Computed values

MoPtTiV [F4̄3m, No. 216]
functional: MACE-MPA-0 (machine-learned potential)
shear modulus (Hill average): 76.97 GPa
Young's modulus (Hill average): 207.6 GPa
elastic constant C11: 327.2 GPa
elastic constant C12: 178.3 GPa
elastic constant C44: 78.69 GPa
Poisson's ratio (Hill average): 0.348

BeSSe₃Zn₃ [P3m1, No. 156]
functional: DFT (PBEsol)
volume: 20 Å³ per atom

rock-salt indium(III) phosphide, -2.25% [111] uniaxial strain
functional: DFT (PBEsol)
density of states within about 0.2 eV of the Fermi level: 0.520 states/eV per atom
mean Fermi velocity: 7.447 10⁵ m/s
energy relative to the unstrained cell: 3.098 meV/atom
uniaxial stress, positive in tension: -2.037 GPa

Cd₃S₂Se [Cmc2₁, No. 36]
functional: DFT (PBEsol)
remark: doubtful
volume: 26 Å³ per atom

NbRe₂Ta₃ [P4/mmm, No. 123]
functional: DFT (PBEsol)
volume: 16 Å³ per atom

Ag2AsS3 [Imm2], -3% biaxial strain in the (100) plane
functional: DFT-LDA
mean in-plane stress, positive in tension: -2.775 GPa

Ag₃As₁₁ [Cm, No. 8], (001) biaxial strain, ε = -1%
functional: hybrid DFT (HSE06)
theoretical band gap: 0.8 eV

PRbSe₃ [Immm, No. 71]
functional: SCAN+rVV10
remark: doubtful
hole mass (harmonic mean over directions): 0.747 m_e